Computed values

- amorphous In-Ga-Zn oxide (In:Ga:Zn = 5:1:6), metal with a share of the trapped electrons at an O vacancy holding one H (charge -1; with two electrons trapped on metals): r²SCAN (remark: such values missed their lab check, which had only other elements; a learned potential made the glass; most sites may ionize in a larger cell; some sites aren't minima in HSE06; some sites include a lasting rearrangement of the glass; most sites are probably less stable than at charge +1) mean absolute nuclear quadrupole coupling constant C_Q of indium-115 across the 5 sites with 4 bonded oxygen neighbours 203 MHz
- amorphous ternary oxide containing indium and zinc in a mole ratio of 5 to 1, metal with a share of the trapped electrons at an O vacancy (charge 0): LAK on r2SCAN geometries (remark: such values missed their lab check, which had only other elements; a learned potential made the glass; most sites may ionize in a larger cell; some sites aren't minima in HSE06; some sites include a lasting rearrangement of the glass) average magnitude of C_Q = e²qQ/h for ¹¹⁵In over 10 sites where the species is In 243 MHz, ¹¹⁵In nuclear quadrupole coupling constant C_Q (absolute value, minimum over 10 indium sites) 157 MHz, max. absolute ¹¹⁵In QCC (C_Q, 10 In sites) 345 MHz, site-to-site variation in the absolute ¹¹⁵In quadrupole coupling constant C_Q (1σ, 10 indium sites) 65 MHz, mean absolute nuclear quadrupole coupling constant C_Q of indium-115 across the 3 sites with 3 bonded oxygen neighbours 253 MHz, mean absolute nuclear quadrupole coupling constant C_Q of indium-115 across the 3 sites with 4 bonded oxygen neighbours 231 MHz
- amorphous In-Ga-Zn oxide (In:Ga:Zn = 1:2:1), metal atom (of those within 4 Å) whose 1s level changes most at interstitial H (charge +1): r²SCAN (remark: such values missed their lab check, which had only other elements; a learned potential made the glass; some sites include a lasting rearrangement of the glass) average magnitude of C_Q = e²qQ/h for ¹¹⁵In over 5 sites where the species is In 261 MHz, ¹¹⁵In nuclear quadrupole coupling constant C_Q (absolute value, minimum over 5 indium sites) 147 MHz, max. absolute ¹¹⁵In QCC (C_Q, 5 In sites) 402 MHz, site-to-site variation in the absolute ¹¹⁵In quadrupole coupling constant C_Q (1σ, 5 indium sites) 104 MHz
- a-InGaZnO$_{4}$ obtained at a quenching rate of 3 K ps⁻¹, metal with a share of the trapped electrons at interstitial H (charge -1; with two electrons trapped on metals): LAK on r2SCAN geometries (remark: such values missed their lab check, which had only other elements; a learned potential made the glass; some sites may ionize in a larger cell; some sites aren't minima in HSE06; most sites include a lasting rearrangement of the glass; most sites are probably less stable than at charge +1) average magnitude of C_Q = e²qQ/h for ¹¹⁵In over 28 sites where the species is In 307 MHz, ¹¹⁵In nuclear quadrupole coupling constant C_Q (absolute value, minimum over 28 indium sites) 103 MHz, max. absolute ¹¹⁵In QCC (C_Q, 28 In sites) 505 MHz, site-to-site variation in the absolute ¹¹⁵In quadrupole coupling constant C_Q (1σ, 28 indium sites) 95 MHz, mean absolute nuclear quadrupole coupling constant C_Q of indium-115 across the 6 sites with 3 bonded oxygen neighbours 319 MHz, mean absolute nuclear quadrupole coupling constant C_Q of indium-115 across the 16 sites with 4 bonded oxygen neighbours 329 MHz
- amorphous In-Ga-Zn-O (In:Ga:Zn = 4:1:1), metal with a share of the trapped electrons at an O vacancy holding one H (charge -1; with two electrons trapped on metals): HSE06 on r2SCAN geometries (remark: such values missed their lab check, which had only other elements; a learned potential made the glass; most sites may ionize in a larger cell; some sites aren't minima in HSE06; some sites include a lasting rearrangement of the glass; most sites are probably less stable than at charge +1) mean absolute nuclear quadrupole coupling constant C_Q of indium-115 across the 3 sites with 5 bonded oxygen neighbours 204 MHz
- amorphous In-Ga-Zn-O (In:Ga:Zn = 1:3:6), metal with a share of the trapped electrons at interstitial H (charge -1; with two electrons trapped on metals): LAK on r2SCAN geometries (remark: such values missed their lab check, which had only other elements; a learned potential made the glass; some sites may ionize in a larger cell; some sites include a lasting rearrangement of the glass; most sites are probably less stable than at charge +1) average magnitude of C_Q = e²qQ/h for ¹¹⁵In over 11 sites where the species is In 279 MHz, ¹¹⁵In nuclear quadrupole coupling constant C_Q (absolute value, minimum over 11 indium sites) 78 MHz, max. absolute ¹¹⁵In QCC (C_Q, 11 In sites) 441 MHz, site-to-site variation in the absolute ¹¹⁵In quadrupole coupling constant C_Q (1σ, 11 indium sites) 111 MHz
- amorphous ternary oxide containing indium and zinc in a mole ratio of 1 to 1, metal atom (of those within 4 Å) whose 1s level changes most at interstitial H (charge +1): r²SCAN (remark: such values missed their lab check, which had only other elements; a learned potential made the glass; most sites include a lasting rearrangement of the glass) average magnitude of C_Q = e²qQ/h for ¹¹⁵In over 8 sites where the species is In 172 MHz, ¹¹⁵In nuclear quadrupole coupling constant C_Q (absolute value, minimum over 8 indium sites) 55 MHz, max. absolute ¹¹⁵In QCC (C_Q, 8 In sites) 323 MHz, site-to-site variation in the absolute ¹¹⁵In quadrupole coupling constant C_Q (1σ, 8 indium sites) 88 MHz, mean absolute nuclear quadrupole coupling constant C_Q of indium-115 across the 4 sites with 5 bonded oxygen neighbours 238 MHz, mean absolute nuclear quadrupole coupling constant C_Q of indium-115 across the 4 sites with 6 bonded oxygen neighbours 105 MHz
- amorphous ternary oxide containing indium and gallium in a mole ratio of 3 to 1, metal with a share of the trapped electrons at interstitial H (charge -1; with two electrons trapped on metals): LAK on r2SCAN geometries (remark: such values missed their lab check, which had only other elements; a learned potential made the glass; most sites may ionize in a larger cell; some sites aren't minima in HSE06; some sites include a lasting rearrangement of the glass; most sites are probably less stable than at charge +1) average magnitude of C_Q = e²qQ/h for ¹¹⁵In over 25 sites where the species is In 256 MHz, ¹¹⁵In nuclear quadrupole coupling constant C_Q (absolute value, minimum over 25 indium sites) 58 MHz, max. absolute ¹¹⁵In QCC (C_Q, 25 In sites) 529 MHz, site-to-site variation in the absolute ¹¹⁵In quadrupole coupling constant C_Q (1σ, 25 indium sites) 110 MHz, mean absolute nuclear quadrupole coupling constant C_Q of indium-115 across the 5 sites with 3 bonded oxygen neighbours 347 MHz, mean absolute nuclear quadrupole coupling constant C_Q of indium-115 across the 13 sites with 4 bonded oxygen neighbours 253 MHz
- amorphous In-Ga-Zn-O (In:Ga:Zn = 2:2:1), metal atom (of those within 4 Å) whose 1s level changes most at interstitial H (charge +1): r²SCAN (remark: such values missed their lab check, which had only other elements; a learned potential made the glass; some sites include a lasting rearrangement of the glass) average magnitude of C_Q = e²qQ/h for ¹¹⁵In over 11 sites where the species is In 242 MHz, ¹¹⁵In nuclear quadrupole coupling constant C_Q (absolute value, minimum over 11 indium sites) 112 MHz, max. absolute ¹¹⁵In QCC (C_Q, 11 In sites) 373 MHz, site-to-site variation in the absolute ¹¹⁵In quadrupole coupling constant C_Q (1σ, 11 indium sites) 94 MHz, mean absolute nuclear quadrupole coupling constant C_Q of indium-115 across the 7 sites with 5 bonded oxygen neighbours 248 MHz, mean absolute nuclear quadrupole coupling constant C_Q of indium-115 across the 4 sites with 6 bonded oxygen neighbours 231 MHz
- amorphous In-Ga-Zn-O (In:Ga:Zn = 5:1:3), nearest metal to an H on metal at interstitial H (charge -1): LAK on r2SCAN geometries (remark: such values missed their lab check, which had only other elements; a learned potential made the glass; some sites include a lasting rearrangement of the glass; most sites probably have a lower form) average magnitude of C_Q = e²qQ/h for ¹¹⁵In over 9 sites where the species is In 228 MHz, ¹¹⁵In nuclear quadrupole coupling constant C_Q (absolute value, minimum over 9 indium sites) 116 MHz, max. absolute ¹¹⁵In QCC (C_Q, 9 In sites) 358 MHz, site-to-site variation in the absolute ¹¹⁵In quadrupole coupling constant C_Q (1σ, 9 indium sites) 77 MHz
- amorphous In-Ga-Zn-O (In:Ga:Zn = 10:1:1), nearest metal to an H on metal at an O vacancy holding two H (charge +2): HSE06 on r2SCAN geometries (remark: such values missed their lab check, which had only other elements; a learned potential made the glass) average magnitude of C_Q = e²qQ/h for ¹¹⁵In over 4 sites where the species is In 182 MHz, ¹¹⁵In nuclear quadrupole coupling constant C_Q (absolute value, minimum over 4 indium sites) 66 MHz, max. absolute ¹¹⁵In QCC (C_Q, 4 In sites) 303 MHz, site-to-site variation in the absolute ¹¹⁵In quadrupole coupling constant C_Q (1σ, 4 indium sites) 103 MHz
- amorphous In-Ga-Zn-O (In:Ga:Zn = 2:1:1), nearest metal to an H on metal at an O vacancy holding two H (charge 0): r²SCAN (remark: such values missed their lab check, which had only other elements; a learned potential made the glass; some sites include a lasting rearrangement of the glass) average magnitude of C_Q = e²qQ/h for ¹¹⁵In over 5 sites where the species is In 239 MHz, ¹¹⁵In nuclear quadrupole coupling constant C_Q (absolute value, minimum over 5 indium sites) 114 MHz, max. absolute ¹¹⁵In QCC (C_Q, 5 In sites) 334 MHz, site-to-site variation in the absolute ¹¹⁵In quadrupole coupling constant C_Q (1σ, 5 indium sites) 90 MHz